Calculated properties

r2SCAN run on La4SiO8 (space group Pnma), at 300 K finished: median free path of the heat carriers = 13 nm, median v_g (heat carriers) = 2.3 km/s, median heat-carrier lifetime = 4.9 ps
r2SCAN+rVV10 run on PdSiSe3 (space group C2/m), at 300 K finished: median free path of the heat carriers = 42 nm, median v_g (heat carriers) = 2.1 km/s, median heat-carrier lifetime = 18 ps
r2SCAN run on TiRhSn (space group Cm), at 600 K finished: median free path of the heat carriers = 25 nm, median v_g (heat carriers) = 2.5 km/s, median heat-carrier lifetime = 9.1 ps
r2SCAN run on Cr2S3 (space group P-31c), at 300 K finished: median free path of the heat carriers = 76 nm, median v_g (heat carriers) = 3.3 km/s, median heat-carrier lifetime = 22 ps
r2SCAN+U run on MnTe2O5 (space group Pbcn), at 300 K finished: median free path of the heat carriers = 19 nm, median v_g (heat carriers) = 2.0 km/s, median heat-carrier lifetime = 9.1 ps
r2SCAN run on Ba2SrRuO6 (space group I4/m), at 300 K finished: median free path of the heat carriers = 2.0 nm, median v_g (heat carriers) = 2.1 km/s, median heat-carrier lifetime = 1.2 ps
r2SCAN run on calcium pyroantimonate (space group Fd-3m), at 600 K finished: median free path of the heat carriers = 29 nm, median v_g (heat carriers) = 3.9 km/s, median heat-carrier lifetime = 5.5 ps
r2SCAN run on triclinic CuWO4 (space group P-1), at 600 K finished: median free path of the heat carriers = 16 nm, median v_g (heat carriers) = 2.6 km/s, median heat-carrier lifetime = 5.1 ps